* wurtzite ZnO alloyed with Mg at 4.17% of the cation sites, zero pressure, one Zn<sub>46</sub>Mg<sub>2</sub>O<sub>48</sub> SQS, single-domain state: r2SCAN+rVV10 e33 (clamped-ion) -0.66 C/m², internal-strain term of e33 2.00 C/m², clamped-ion elastic stiffness constant c33 311 GPa
* Sc-doped polar orthorhombic ZrO<sub>2</sub> (Pca2₁) with Sc on 6.25% of cation sites and charge-compensating vacancies on 1.56% of O sites, coherently strained (001) film, -2% biaxial, disorder represented by one Zr<sub>30</sub>Sc<sub>2</sub>O<sub>63</sub> quasirandom cell, single ferroelectric domain, 1-axis long, 3-axis parallel to the fluorite-referenced polarization: r2SCAN+rVV10 (remark: functionals disagree widely) e33 (clamped-ion) 0.66 C/m², internal-strain term of e33 -1.42 C/m²
* polar orthorhombic (Pca21) Hf0.5Zr0.5O2 with Gd on 6.25% of the cation sites, Ga on 6.25% of the cation sites and compensating vacancies on 3.12% of the O sites, stress-free, one quasi-random Hf14Zr14Gd2Ga2O62 cell, single domain, axis 1 the long one and 3 along the polarization as counted from fluorite: r2SCAN+rVV10 e33 (clamped-ion) 0.57 C/m², internal-strain term of e33 -2.12 C/m², clamped-ion elastic stiffness constant c33 432 GPa
* wurtzite BeO with Mg on 41.7% of the cation sites, stress-free, one quasi-random Be28Mg20O48 cell, single domain: r2SCAN+rVV10 e33 (clamped-ion) -0.29 C/m², internal-strain term of e33 2.30 C/m², clamped-ion elastic stiffness constant c33 369 GPa
* polar orthorhombic (Pca21) Hf0.5Zr0.5O2 with Nd on 18.8% of the cation sites and compensating vacancies on 4.69% of the O sites, stress-free, one quasi-random Hf13Zr13Nd6O61 cell, single domain, axis 1 the long one and 3 along the polarization as counted from fluorite: r2SCAN+rVV10 (remark: the polar phase is strongly distorted) e33 (clamped-ion) 0.34 C/m², internal-strain term of e33 -0.33 C/m², clamped-ion elastic stiffness constant c33 413 GPa
* wurtzite ZnO alloyed with Mg at 66.7% of the cation sites, zero pressure, one Mg<sub>32</sub>Zn<sub>16</sub>O<sub>48</sub> SQS, single-domain state: r2SCAN+rVV10 e33 (clamped-ion) -0.29 C/m², internal-strain term of e33 1.95 C/m², clamped-ion elastic stiffness constant c33 271 GPa
* wurtzite GaN alloyed with Sc at 8.33% of the cation sites, (0001) monodomain film, in-plane biaxial strain +2%, a single quasi-random Ga<sub>44</sub>Sc<sub>4</sub>N<sub>48</sub> configuration: r2SCAN+rVV10 e33 (clamped-ion) -0.80 C/m², internal-strain term of e33 2.14 C/m², clamped-ion elastic stiffness constant c33 406 GPa
* wurtzite Ga<sub>0.75</sub>Sc<sub>0.25</sub>N alloyed with La at 4.17% of the cation sites, zero pressure, one Ga<sub>34</sub>Sc<sub>12</sub>La<sub>2</sub>N<sub>48</sub> SQS, single-domain state: r2SCAN+rVV10 e33 (clamped-ion) -0.89 C/m², internal-strain term of e33 2.53 C/m², clamped-ion elastic stiffness constant c33 364 GPa
* wurtzite AlN alloyed with Y at 25% of the cation sites, zero pressure, one Al<sub>36</sub>Y<sub>12</sub>N<sub>48</sub> SQS, single-domain state: r2SCAN+rVV10 e33 (clamped-ion) -0.50 C/m², internal-strain term of e33 2.42 C/m², clamped-ion elastic stiffness constant c33 382 GPa
* Gd-doped polar orthorhombic Hf<sub>0.25</sub>Zr<sub>0.75</sub>O<sub>2</sub> (Pca2₁) with Gd on 12.5% of cation sites and charge-compensating vacancies on 3.12% of O sites, zero stress, single Zr<sub>21</sub>Hf<sub>7</sub>Gd<sub>4</sub>O<sub>62</sub> SQS, single domain, axis 1 ∥ long axis, axis 3 ∥ P (fluorite reference): r2SCAN+rVV10 (remark: the polar phase is strongly distorted; a more distorted form of the stress-free polar phase is lower; linear only in small strains; functionals disagree widely) e33 (clamped-ion) 0.41 C/m², internal-strain term of e33 -1.55 C/m²
* wurtzite Al0.75Sc0.25N with Ga on 8.33% of the cation sites, (0001) film at +1% biaxial strain, one quasi-random Al32Sc12Ga4N48 cell, single domain: r2SCAN+rVV10 e33 (clamped-ion) -0.48 C/m², internal-strain term of e33 2.91 C/m², clamped-ion elastic stiffness constant c33 375 GPa
* wurtzite ZnO alloyed with Ca at 16.7% of the cation sites, zero pressure, one Zn<sub>40</sub>Ca<sub>8</sub>O<sub>48</sub> SQS, single-domain state: r2SCAN+rVV10 e33 (clamped-ion) -0.60 C/m², internal-strain term of e33 2.25 C/m², clamped-ion elastic stiffness constant c33 268 GPa
* Ge-substituted polar orthorhombic ZrO<sub>2</sub> (6.25% of cation sites) with plane-by-plane dopant filling of adjacent cation planes normal to the Pca2_1 c axis, zero stress, Zr<sub>30</sub>Ge<sub>2</sub>O<sub>64</sub> supercell, single domain, axis 1 ∥ long axis, axis 3 ∥ P (fluorite reference): r2SCAN+rVV10 e33 (clamped-ion) 0.60 C/m², internal-strain term of e33 -2.43 C/m², clamped-ion elastic stiffness constant c33 439 GPa
* Zn/Hf co-substituted wurtzite GaN with cation-site fractions of 16.7% Zn and 16.7% Hf, (0001) monodomain film, in-plane biaxial strain -2%, a single quasi-random Ga<sub>32</sub>Zn<sub>8</sub>Hf<sub>8</sub>N<sub>48</sub> configuration: r2SCAN+rVV10 e33 (clamped-ion) -1.01 C/m², internal-strain term of e33 1.97 C/m², clamped-ion elastic stiffness constant c33 436 GPa
* polar orthorhombic (Pca21) HfO2 with Sc on 3.12% of the cation sites and Nb on 3.12% of the cation sites, stress-free, one quasi-random Hf30ScNbO64 cell, single domain, axis 1 the long one and 3 along the polarization as counted from fluorite: r2SCAN+rVV10 e33 (clamped-ion) 0.63 C/m², internal-strain term of e33 -2.01 C/m², clamped-ion elastic stiffness constant c33 453 GPa
* Mg-doped polar orthorhombic Hf<sub>0.5</sub>Zr<sub>0.5</sub>O<sub>2</sub> (Pca2₁) with Mg on 6.25% of cation sites and charge-compensating vacancies on 3.12% of O sites, coherently strained (001) film, 0% biaxial, disorder represented by one Hf<sub>15</sub>Zr<sub>15</sub>Mg<sub>2</sub>O<sub>62</sub> quasirandom cell, single ferroelectric domain, 1-axis long, 3-axis parallel to the fluorite-referenced polarization: r2SCAN+rVV10 e33 (clamped-ion) 0.54 C/m², internal-strain term of e33 -1.27 C/m², clamped-ion elastic stiffness constant c33 439 GPa